Relaxed structures from a DFT study of these cases:
- C on O's site with added H near the interface of amorphous Al2O3 on amorphous InGaZn4O7
- C on O's site near the interface of amorphous Al2O3 on amorphous InGaZn4O7

They can include metastable forms and reference structures, such as a clean host or a free molecule. Learned potentials proposed many of the starting structures, and made any amorphous part.

A periodic cell (Al52CGa11HIn11O154Zn44, charge +1), relaxed in r2SCAN:
274
Lattice="11 0 0 0 11 0 0 0 25.5228" pbc="T T T"
Al 3.612 1.338 0.034
Zn 3.57 4.384 0.048
Zn 0.543 1.308 0.182
O 5.531 3.913 0.173
O 8.563 7.733 0.173
Al 10.66 4.564 0.344
Zn 2.259 6.947 0.388
Zn 10.506 7.883 0.421
Zn 5.066 8.612 0.361
Ga 6.627 0.456 0.495
In 7.481 5.751 0.648
O 6.999 9.694 0.598
O 3.193 8.832 0.785
Zn 8.626 2.219 1.416
O 5.939 7.188 1.389
O 2.996 5.569 1.459
O 3.952 1.862 1.692
O 10.431 1.494 1.826
O 7.745 3.839 2.04
O 6.841 1.297 2.118
O 10.838 4.442 2.135
O 0.899 7.587 2.099
In 7.735 8.376 2.125
In 5.691 3.127 2.286
Zn 4.487 6.446 2.415
O 8.418 6.435 2.486
Zn 1.35 5.663 2.58
Zn 2.426 8.871 2.628
Zn 10.717 10.834 2.78
Ga 3.073 0.925 3.04
O 9.553 9.278 3.004
O 1.684 10.644 3.046
Zn 0.351 2.73 3.159
O 4.923 4.807 3.373
In 8.954 4.734 3.549
Zn 10.633 7.721 3.589
O 3.808 7.843 3.642
O 7.001 9.485 3.715
O 4.418 10.853 3.712
Zn 6.344 0.457 3.775
O 2.173 2.391 3.817
O 1.953 5.45 4.447
Zn 5.226 8.95 4.407
O 5.274 2.349 4.472
O 10.233 3.303 4.69
In 3.423 3.838 4.703
Ga 8.702 9.977 4.65
O 10.331 0.119 4.789
O 9.921 6.326 4.813
Zn 5.89 5.632 4.872
O 1.002 8.399 4.921
Zn 2.643 7.244 5.124
Zn 1.143 10.365 5.127
O 7.589 4.603 5.201
O 7.695 0.451 5.301
Zn 4.416 0.649 5.569
O 6.513 7.285 5.554
Zn 9.473 1.583 5.847
In 0.321 4.886 5.753
Ga 8.302 6.953 5.943
O 9.007 8.725 6.007
O 2.563 0.317 6.101
In 6.425 3.112 6.191
O 4.708 4.597 6.155
O 5.124 9.807 6.167
H 8.727 4.451 6.342
O 1.835 3.641 6.637
In 10.904 8.048 6.715
Zn 1.573 1.727 6.83
O 3.436 7.776 6.806
Zn 6.7 10.832 6.895
O 9.434 4.687 7.03
O 5.422 1.458 7.138
O 8.183 2.274 7.242
Zn 5.473 8.133 7.16
Zn 3.041 9.681 7.288
O 0.913 6.276 7.355
O 10.803 1.528 7.501
O 1.004 9.551 7.544
C 8.96 6.048 7.583
Zn 4.728 5.038 8.042
O 6.394 4.09 8.312
Zn 2.588 6.894 8.263
Zn 9.77 2.952 8.35
O 6.742 9.623 8.409
Ga 1.877 3.935 8.486
O 5.554 6.773 8.548
Zn 4.158 1.302 8.58
Zn 0.231 10.948 8.581
Zn 7.322 5.812 8.659
Zn 6.968 2.325 8.808
O 2.509 2.245 8.95
Zn 10.441 6.12 8.872
O 3.878 10.403 8.925
O 3.119 5.11 9.162
O 0.199 4.185 9.291
In 8.205 8.898 9.64
O 9.639 10.363 9.636
O 5.687 1.434 9.983
O 2.527 7.723 9.962
Zn 5.653 10.354 10.024
O 8.66 2.333 10.065
O 1.224 0.04 10.279
O 7.561 7.127 10.406
O 10.558 7.149 10.449
Zn 5.478 7.32 10.377
In 2.893 9.681 10.671
Ga 8.714 0.595 10.755
In 2.157 1.77 11.022
Zn 3.476 5.135 11.219
Ga 1.223 7.314 11.164
O 4.862 8.945 11.248
O 7.38 10.375 11.151
Zn 0.351 4.464 11.285
Ga 5.361 2.473 11.45
Ga 8.31 3.564 11.434
O 6.542 3.921 11.418
Zn 10.866 10.087 11.417
O 3.7 3.23 11.608
O 9.495 4.908 11.709
O 3.519 0.375 11.826
Zn 8.993 6.969 11.758
O 4.932 6.208 11.938
O 0.708 2.764 12.148
O 1.706 5.742 12.067
O 1.261 8.909 12.073
O 9.836 0.542 12.17
O 9.406 8.748 12.573
Zn 6.409 5.368 12.822
O 8.411 2.554 13.003
Zn 4.738 7.921 12.977
Zn 7.769 9.695 13.002
O 5.639 1.596 13.156
Ga 10.228 2.057 13.2
Al 4.114 0.529 13.449
O 8.019 6.271 13.566
Zn 0.005 8.636 13.666
Zn 9.682 5.32 13.756
O 3.003 7.531 13.853
Al 1.987 6.069 14.017
Zn 4.299 3.285 14.084
O 0.176 6.701 14.15
O 6.391 8.383 14.062
Ga 7.034 2.395 14.217
Zn 1.614 2.699 14.162
O 2.717 4.428 14.228
O 3.213 1.661 14.341
O 6.175 4.092 14.342
O 4.231 9.965 14.334
O 0.27 1.246 14.409
O 10.466 3.732 14.373
O 7.215 10.708 14.583
O 1.236 9.62 14.848
Al 2.852 8.899 14.95
Al 7.586 7.346 14.954
Al 5.806 9.788 15.249
Al 0.375 0.002 15.569
O 7.785 1.902 15.819
O 9.1 7.824 15.796
O 1.733 6.001 15.916
O 9.706 10.428 15.937
Al 8.124 0.194 16.003
O 4.306 5.715 15.998
Al 0.111 6.756 16
Al 10.741 3.792 16.105
Al 2.917 4.473 16.142
Al 5.869 4.806 16.073
O 1.47 3.261 16.243
O 4.596 3.267 16.163
O 6.783 6.41 16.18
O 5.336 0.173 16.542
O 10.071 5.429 16.544
O 3.182 8.392 16.593
O 6.424 8.924 16.677
O 7.374 4.185 16.987
Al 9.731 8.977 16.971
O 0.873 0.548 17.081
Al 4.831 1.797 17.112
O 0.328 8.199 17.061
O 9.833 2.892 17.245
Al 3.532 6.507 17.433
Al 1.607 2.006 17.53
Al 7.944 2.563 17.559
Al 8.559 5.361 17.552
O 7.736 0.018 17.739
Al 6.425 7.468 17.779
Al 1.914 8.645 17.842
O 3.275 1.534 17.926
O 3.028 4.751 17.917
Al 6.079 10.261 17.985
O 6.159 2.346 18.211
O 5.05 6.523 18.421
O 7.795 6.617 18.538
O 2.429 7.198 18.637
O 9.472 9.433 18.665
O 2.217 10.04 18.831
O 1.086 2.95 18.919
O 5.934 8.814 19.045
O 8.779 1.912 19.104
Al 10.198 3.077 19.113
O 9.17 4.581 19.097
O 5.088 0.146 19.322
Al 8.939 0.147 19.254
Al 3.324 0.349 19.252
Al 2.497 4.196 19.484
Al 5.73 3.1 19.731
O 3.928 3.108 20.087
O 6.458 4.693 20.055
O 1.122 5.295 20.077
Al 5.191 5.928 20.084
O 0.72 8.41 20.13
Al 9.992 8.505 20.064
Al 8.177 5.625 20.158
O 10.665 0.254 20.258
Al 2.013 6.961 20.344
Al 1.174 10.144 20.419
O 9.32 6.997 20.466
O 3.564 5.578 20.63
Al 5.017 8.644 20.562
O 7.743 10.794 20.554
O 2.435 0.426 20.788
Al 6.099 0.349 20.883
O 10.528 3.026 20.947
O 3.291 8.334 20.981
O 5.885 2.073 21.153
O 5.851 7.166 21.176
Al 0.566 4.358 21.435
O 9.52 9.185 21.648
Al 10.733 1.424 21.677
O 5.276 9.982 21.652
Al 4.221 2.63 21.843
O 2.188 3.748 22.045
O 8.376 5.536 22.023
O 1.823 6.633 22.148
Al 9.026 7.286 22.198
Al 8.391 10.469 22.23
O 0.941 10.062 22.355
O 9.221 1.117 22.521
Al 3.28 5.332 22.514
Al 2.338 0.311 22.584
O 3.946 1.141 22.77
O 4.701 4.079 22.804
Al 2.962 8.065 22.759
O 1.055 1.608 22.944
O 6.819 0.317 22.974
O 10.787 4.8 22.977
O 7.628 7.933 23.004
Al 5.968 7.221 23.076
O 4.205 6.827 23.153
Al 8.946 4.567 23.345
O 10.434 7.485 23.284
O 7.541 3.364 23.392
Al 10.605 9.306 23.376
Al 5.054 10.551 23.383
Al 7.884 1.647 23.547
O 3.242 9.836 23.491
Al 0.817 6.347 23.675
Al 1.638 3.259 23.784
O 8.951 9.941 23.899
Al 6.028 4.205 23.984
O 2.276 5.083 24.095
O 5.748 8.867 24.086
O 6.527 5.868 24.178
O 1.935 7.849 24.244
Al 7.703 8.867 24.569
O 3.026 2.733 24.755
Al 2.11 9.557 25.021
O 5.035 0.397 25.076
O 0.389 3.145 25.116
O 9.056 4.721 25.122
O 0.287 9.533 25.09
O 7.997 1.436 25.27
O 0.341 6.13 25.445
O 2.171 0.309 25.513

A periodic cell (Al52CGa11HIn11O154Zn44, charge +1), relaxed in r2SCAN:
274
Lattice="11 0 0 0 11 0 0 0 25.5228" pbc="T T T"
Al 3.587 1.319 0.009
Zn 3.538 4.377 0.038
Zn 0.517 1.302 0.165
O 5.497 3.906 0.157
O 8.552 7.731 0.182
Al 10.65 4.56 0.333
Zn 2.256 6.916 0.326
Zn 5.048 8.615 0.336
Ga 6.626 0.453 0.445
Zn 10.496 7.869 0.443
In 7.48 5.773 0.644
O 6.996 9.692 0.572
O 3.165 8.814 0.76
Zn 8.588 2.224 1.4
O 2.942 5.57 1.443
O 5.911 7.196 1.387
O 3.914 1.821 1.674
O 10.401 1.486 1.816
O 6.804 1.319 2.045
O 7.724 3.857 2.047
O 10.816 4.428 2.128
In 7.696 8.388 2.127
In 5.646 3.145 2.226
O 0.827 7.577 2.151
Zn 4.426 6.478 2.383
O 8.389 6.454 2.509
Zn 1.323 5.661 2.597
Zn 2.369 8.856 2.579
Zn 10.66 10.818 2.752
Ga 3.035 0.922 3.032
O 1.64 10.636 3.004
O 9.5 9.263 3.072
Zn 0.321 2.711 3.16
O 4.781 4.801 3.307
In 8.975 4.727 3.518
O 3.752 7.874 3.618
O 6.925 9.599 3.625
Zn 6.233 0.571 3.728
Zn 10.592 7.711 3.67
O 2.137 2.367 3.82
O 4.343 10.885 3.808
O 5.351 2.425 4.319
Zn 5.229 8.943 4.378
O 1.89 5.416 4.483
Ga 8.58 10.133 4.574
O 10.199 3.291 4.698
In 3.37 3.801 4.735
Zn 5.77 5.581 4.742
O 10.295 0.133 4.772
O 9.903 6.243 4.832
O 0.947 8.434 4.991
Zn 1.131 10.4 5.027
Zn 2.569 7.233 5.064
O 7.629 0.669 5.172
O 7.595 4.823 5.248
O 6.392 7.255 5.33
Zn 4.372 0.509 5.674
Zn 9.484 1.619 5.843
In 0.257 4.815 5.834
Ga 8.151 6.612 5.807
In 6.515 3.024 6.018
O 2.499 0.188 6.148
O 4.78 4.486 6.133
O 8.333 9.308 6.231
O 5.192 9.724 6.22
O 1.841 3.557 6.639
O 3.385 7.679 6.751
Zn 5.381 7.93 6.947
C 8.81 8.137 6.903
In 10.973 8.104 6.857
Zn 6.799 10.774 6.864
O 5.401 1.49 7.024
Zn 1.613 1.617 6.999
O 8.208 2.402 7.168
H 8.774 4.388 7.268
O 0.849 6.22 7.414
Zn 3.071 9.602 7.37
O 10.791 1.357 7.532
O 9.681 4.632 7.531
O 1.183 9.343 7.919
Zn 4.866 5.032 7.969
Zn 2.555 6.835 8.247
O 6.597 4.229 8.391
Zn 9.934 2.779 8.5
Ga 2.068 3.836 8.484
O 5.552 6.854 8.529
Zn 4.301 1.187 8.583
O 7.025 10.305 8.702
Zn 0.203 10.807 8.672
Zn 7.04 2.333 8.753
O 2.617 2.118 8.883
Zn 10.602 5.715 8.903
In 8.297 8.696 8.956
O 3.975 10.315 8.957
O 3.259 5.075 9.092
O 0.474 3.958 9.444
Zn 7.08 5.726 9.355
O 9.638 10.161 9.739
O 5.713 1.556 9.938
O 8.703 2.248 10.037
O 2.765 7.621 9.991
Zn 4.937 7.449 10.223
Zn 5.775 10.391 10.208
O 1.239 0.056 10.325
O 10.685 6.992 10.276
O 7.744 7.16 10.303
Ga 8.642 0.437 10.71
In 2.889 9.725 10.682
In 2.192 1.781 10.999
Ga 1.31 7.253 11.073
Zn 3.531 5.119 11.244
O 4.824 8.996 11.321
Ga 5.411 2.514 11.441
Ga 8.386 3.488 11.412
O 6.628 3.96 11.377
Zn 0.44 4.421 11.407
Zn 10.831 10.023 11.415
O 7.222 10.666 11.497
O 3.728 3.238 11.568
O 9.549 4.878 11.629
Zn 9.115 7.05 11.648
O 3.572 0.417 11.818
O 4.995 6.23 11.85
O 1.28 8.838 11.976
O 9.864 0.546 12.091
O 1.778 5.738 12.071
O 0.785 2.716 12.217
O 9.481 8.725 12.6
Zn 6.474 5.405 12.78
O 8.457 2.575 13.022
Zn 4.818 7.905 12.985
Zn 7.833 9.691 13.025
O 5.637 1.689 13.182
Ga 10.25 1.991 13.172
Al 4.151 0.545 13.449
O 8.076 6.287 13.526
Zn 0.094 8.605 13.65
Zn 9.71 5.316 13.7
O 3.059 7.535 13.85
Al 2.045 6.075 14.032
Zn 4.331 3.267 14.093
O 0.236 6.683 14.149
O 6.429 8.364 14.082
Ga 7.073 2.435 14.223
Zn 1.629 2.683 14.17
O 2.76 4.429 14.233
O 6.216 4.137 14.325
O 4.277 9.976 14.327
O 3.223 1.641 14.361
O 10.509 3.755 14.35
O 0.242 1.254 14.457
O 7.251 10.69 14.621
O 1.288 9.63 14.811
Al 7.64 7.329 14.937
Al 2.907 8.91 14.938
Al 5.843 9.782 15.253
Al 0.402 10.982 15.571
O 7.8 1.907 15.824
O 9.14 7.808 15.796
O 1.789 6.017 15.934
Al 8.159 0.201 16.014
O 4.344 5.717 15.999
Al 0.146 6.747 15.997
O 9.736 10.421 15.956
Al 10.755 3.788 16.084
Al 2.956 4.462 16.139
Al 5.905 4.814 16.056
O 1.491 3.265 16.238
O 4.632 3.265 16.152
O 6.846 6.404 16.185
O 5.347 0.17 16.549
O 10.103 5.427 16.552
O 3.215 8.405 16.586
O 6.423 8.916 16.692
O 7.392 4.183 16.984
O 0.361 8.207 17.044
Al 9.755 8.966 16.97
O 0.923 0.524 17.077
Al 4.851 1.793 17.106
O 9.857 2.882 17.231
Al 3.539 6.506 17.416
Al 1.624 2.002 17.516
Al 8.566 5.378 17.529
Al 7.96 2.568 17.559
O 7.749 0.011 17.744
Al 6.438 7.47 17.784
Al 1.943 8.653 17.823
O 3.293 1.543 17.925
O 3.06 4.741 17.915
Al 6.088 10.256 17.982
O 6.173 2.344 18.214
O 5.055 6.535 18.419
O 7.802 6.615 18.548
O 2.437 7.198 18.623
O 9.482 9.417 18.663
O 2.234 10.031 18.837
O 1.101 2.941 18.911
O 8.799 1.905 19.095
Al 10.212 3.076 19.092
O 9.173 4.573 19.078
O 5.954 8.817 19.059
Al 8.944 0.138 19.244
Al 3.329 0.354 19.248
O 5.091 0.146 19.319
Al 2.504 4.186 19.472
Al 5.733 3.096 19.728
O 3.93 3.099 20.091
O 6.457 4.689 20.051
O 1.126 5.289 20.057
Al 8.184 5.613 20.143
Al 5.192 5.925 20.075
O 0.726 8.403 20.136
Al 9.998 8.489 20.06
O 10.669 0.243 20.254
Al 2.013 6.955 20.326
Al 1.179 10.136 20.411
O 9.343 6.974 20.465
O 7.747 10.795 20.548
O 3.565 5.571 20.624
Al 5.018 8.639 20.556
O 2.433 0.422 20.787
Al 6.1 0.343 20.866
O 10.531 3.027 20.931
O 3.292 8.325 20.972
O 5.889 2.067 21.154
O 5.843 7.159 21.18
Al 0.561 4.363 21.418
O 9.509 9.17 21.64
O 5.273 9.981 21.642
Al 10.73 1.424 21.659
Al 4.227 2.62 21.839
O 2.175 3.752 22.042
O 8.359 5.532 22.016
O 1.814 6.62 22.133
Al 9.015 7.279 22.186
Al 8.392 10.466 22.22
O 0.934 10.055 22.363
O 9.218 1.116 22.505
Al 3.269 5.325 22.501
Al 2.328 0.307 22.58
Al 2.954 8.057 22.74
O 3.937 1.137 22.771
O 4.691 4.073 22.802
O 1.045 1.606 22.934
O 6.817 0.309 22.973
O 10.775 4.796 22.966
O 7.622 7.918 23.006
Al 5.957 7.215 23.07
O 4.192 6.818 23.155
Al 8.934 4.569 23.337
O 10.416 7.475 23.279
O 7.529 3.367 23.387
Al 10.596 9.292 23.373
Al 5.045 10.543 23.367
Al 7.88 1.649 23.522
O 3.237 9.825 23.478
Al 0.796 6.34 23.654
Al 1.621 3.251 23.768
O 8.948 9.934 23.89
Al 6.016 4.205 23.976
O 2.262 5.084 24.09
O 5.737 8.859 24.072
O 6.513 5.866 24.186
O 1.91 7.848 24.215
Al 7.7 8.861 24.558
O 3.004 2.726 24.749
Al 2.087 9.547 24.994
O 5.016 0.379 25.06
O 0.373 3.141 25.105
O 9.044 4.724 25.119
O 0.267 9.511 25.101
O 8.01 1.433 25.242
O 0.332 6.128 25.439
O 2.142 0.298 25.475

A periodic cell (Al52CGa11HIn11O154Zn44, charge +3), relaxed in r2SCAN:
274
Lattice="11 0 0 0 11 0 0 0 25.5228" pbc="T T T"
O 2.205 0.287 0.033
Al 3.634 1.326 0.004
Zn 3.611 4.325 0.049
Zn 0.554 1.274 0.134
O 5.554 3.881 0.162
Zn 2.449 6.808 0.157
O 8.591 7.749 0.188
Al 10.696 4.567 0.305
Zn 10.556 7.877 0.409
Zn 5.09 8.624 0.35
Ga 6.652 0.461 0.484
In 7.529 5.793 0.612
O 7.018 9.7 0.614
O 3.205 8.764 0.752
Zn 8.652 2.231 1.379
O 3.037 5.554 1.448
O 5.971 7.195 1.397
O 3.975 1.878 1.665
O 10.444 1.492 1.816
O 7.771 3.854 2.006
O 6.866 1.29 2.127
O 10.872 4.444 2.108
O 0.818 7.597 2.139
In 7.729 8.388 2.131
In 5.729 3.127 2.239
Zn 4.514 6.446 2.389
Zn 1.371 5.721 2.498
O 8.467 6.462 2.501
Zn 2.37 8.825 2.537
Zn 10.642 10.822 2.74
Ga 3.067 0.918 2.955
O 1.66 10.646 2.966
Zn 0.368 2.723 3.13
O 9.508 9.278 3.076
In 9.051 4.733 3.434
O 4.97 4.811 3.378
Zn 10.571 7.692 3.603
O 3.779 7.832 3.604
O 4.385 10.844 3.696
Zn 6.331 0.435 3.758
O 2.175 2.358 3.808
O 6.965 9.429 3.777
O 5.241 2.313 4.432
O 1.954 5.454 4.42
Zn 5.133 8.989 4.357
In 3.429 3.829 4.626
O 10.253 3.349 4.668
Ga 8.664 9.945 4.706
O 10.293 0.1 4.817
Zn 5.865 5.63 4.89
O 9.862 6.311 4.882
O 1.017 8.465 4.89
Zn 1.184 10.457 4.934
O 7.574 4.404 5.081
Zn 2.644 7.254 5.085
O 7.639 0.402 5.349
Zn 4.319 0.618 5.542
In 0.334 4.905 5.715
O 6.549 7.187 5.67
H 8.259 4.388 5.797
Zn 9.425 1.534 5.89
Ga 8.333 6.939 6.023
O 2.481 0.275 6.117
O 4.724 4.516 6.139
O 9.027 8.694 6.139
In 6.334 2.977 6.163
O 5.014 9.744 6.169
O 1.764 3.661 6.663
In 0.016 8.284 6.689
Zn 1.54 1.727 6.846
O 3.342 7.687 6.828
Zn 6.595 10.795 6.915
O 5.311 1.404 7.115
O 9.291 4.559 7.092
O 8.102 2.269 7.231
Zn 5.438 8.106 7.18
Zn 3.065 9.658 7.31
O 0.595 6.371 7.384
O 10.758 1.468 7.503
C 8.986 5.701 7.564
O 1.117 9.448 7.886
Zn 4.685 5.086 7.979
O 6.436 4.203 8.325
Zn 2.372 6.893 8.267
Zn 9.776 2.869 8.405
O 6.645 9.592 8.414
Ga 1.856 3.893 8.518
Zn 4.129 1.294 8.626
O 5.477 6.793 8.607
Zn 0.222 10.954 8.657
Zn 6.972 2.409 8.841
O 2.457 2.199 8.938
Zn 10.315 5.981 9.019
O 3.853 10.399 8.962
O 3.067 5.129 9.101
Zn 7.072 5.737 9.221
O 0.184 4.13 9.326
O 9.578 10.368 9.634
In 8.103 8.926 9.671
O 5.693 1.479 9.961
O 2.685 7.676 10.007
O 8.651 2.346 10.073
Zn 5.603 10.384 10.081
Zn 4.806 7.404 10.264
O 1.162 0.085 10.362
O 7.736 7.067 10.372
O 10.646 7.151 10.426
In 2.824 9.749 10.71
Ga 8.687 0.603 10.772
In 2.143 1.796 11.06
Ga 1.293 7.305 11.174
O 7.342 10.383 11.166
Zn 0.368 4.465 11.342
Zn 3.469 5.108 11.291
O 4.791 9.01 11.301
O 6.563 3.98 11.35
Ga 5.378 2.505 11.452
O 3.704 3.231 11.528
Ga 8.331 3.585 11.461
Zn 10.803 10.07 11.459
O 9.516 4.933 11.698
O 3.546 0.427 11.813
Zn 9.089 6.986 11.792
O 4.917 6.237 11.899
O 1.268 8.909 12.046
O 1.726 5.735 12.074
O 9.787 0.552 12.198
O 0.697 2.769 12.172
O 9.437 8.779 12.555
Zn 6.411 5.425 12.802
O 8.41 2.588 13.011
Zn 4.779 7.936 13.003
Zn 7.791 9.712 13.028
O 5.664 1.63 13.136
Ga 10.222 2.061 13.23
Al 4.143 0.544 13.444
O 8.038 6.299 13.554
Zn 0.028 8.636 13.688
Zn 9.67 5.32 13.805
O 3.016 7.541 13.842
Al 2.006 6.078 14.042
Zn 4.325 3.296 14.139
O 0.187 6.705 14.136
O 6.421 8.403 14.058
Ga 7.041 2.426 14.236
Zn 1.628 2.696 14.192
O 2.734 4.432 14.221
O 3.24 1.676 14.328
O 6.187 4.13 14.318
O 4.255 9.979 14.326
O 0.295 1.236 14.397
O 10.466 3.728 14.383
O 7.224 10.736 14.581
O 1.26 9.63 14.834
Al 2.876 8.909 14.947
Al 7.606 7.364 14.964
Al 5.824 9.811 15.261
Al 0.392 0.002 15.57
O 7.806 1.92 15.818
O 9.14 7.827 15.779
O 1.731 6.001 15.91
O 9.72 10.431 15.924
Al 8.144 0.21 16.003
O 4.314 5.723 15.992
Al 0.111 6.771 15.998
Al 10.757 3.798 16.117
Al 2.921 4.49 16.15
Al 5.888 4.824 16.078
O 1.487 3.265 16.243
O 4.638 3.274 16.168
O 6.793 6.425 16.175
O 5.358 0.18 16.544
O 10.08 5.434 16.534
O 3.207 8.399 16.586
O 6.474 8.938 16.671
O 7.393 4.195 16.982
Al 9.749 8.988 16.971
O 0.89 0.552 17.078
Al 4.858 1.804 17.126
O 0.349 8.214 17.052
O 9.85 2.895 17.251
Al 3.565 6.516 17.44
Al 1.625 2.007 17.535
Al 7.962 2.571 17.57
Al 8.582 5.361 17.558
O 7.76 0.042 17.739
Al 6.452 7.48 17.781
Al 1.936 8.653 17.835
O 3.295 1.544 17.925
O 3.052 4.758 17.916
Al 6.11 10.272 17.987
O 6.183 2.357 18.22
O 5.08 6.527 18.42
O 7.821 6.626 18.532
O 2.45 7.204 18.628
O 9.486 9.441 18.662
O 2.238 10.047 18.825
O 1.106 2.954 18.921
O 5.954 8.821 19.038
O 8.799 1.923 19.117
Al 10.218 3.081 19.12
O 9.192 4.587 19.1
Al 3.346 0.354 19.247
O 5.11 0.155 19.317
Al 8.961 0.158 19.255
Al 2.519 4.196 19.48
Al 5.754 3.11 19.739
O 3.949 3.114 20.096
O 6.481 4.703 20.06
O 1.145 5.297 20.066
Al 5.213 5.935 20.086
O 0.737 8.413 20.122
Al 10.008 8.511 20.06
Al 8.197 5.631 20.156
O 10.686 0.257 20.258
Al 2.025 6.963 20.33
Al 1.196 10.146 20.409
O 9.338 7.003 20.466
O 3.586 5.585 20.632
Al 5.034 8.653 20.554
O 7.762 10.798 20.552
O 2.458 0.431 20.784
Al 6.119 0.355 20.872
O 10.55 3.036 20.956
O 3.305 8.342 20.966
O 5.908 2.077 21.16
O 5.862 7.176 21.182
Al 0.588 4.371 21.428
O 5.293 9.989 21.647
Al 10.752 1.428 21.672
O 9.537 9.188 21.65
Al 4.25 2.63 21.846
O 8.39 5.544 22.024
O 2.199 3.766 22.064
O 1.835 6.629 22.137
Al 9.034 7.296 22.192
Al 8.409 10.476 22.226
O 0.969 10.053 22.352
O 9.242 1.121 22.519
Al 3.301 5.343 22.508
Al 2.362 0.307 22.572
Al 2.966 8.086 22.73
O 3.965 1.145 22.781
O 4.718 4.085 22.809
O 1.074 1.598 22.95
O 6.838 0.32 22.979
O 10.812 4.81 22.98
O 7.644 7.931 23.015
Al 5.978 7.235 23.075
O 4.209 6.852 23.166
Al 8.972 4.567 23.328
O 10.431 7.494 23.294
O 7.566 3.373 23.392
Al 10.62 9.316 23.368
Al 5.078 10.556 23.374
Al 7.901 1.653 23.533
O 3.265 9.842 23.494
Al 0.805 6.361 23.644
Al 1.647 3.249 23.77
O 8.969 9.95 23.901
Al 6.053 4.208 23.973
O 2.322 5.109 24.117
O 5.777 8.879 24.091
O 6.522 5.878 24.193
O 1.918 7.874 24.201
Al 7.727 8.875 24.566
O 3.025 2.717 24.744
Al 2.125 9.548 25.012
O 5.06 0.387 25.079
O 0.403 3.129 25.106
O 9.086 4.738 25.108
O 0.301 9.557 25.096
O 8.013 1.443 25.262
O 0.395 6.132 25.441
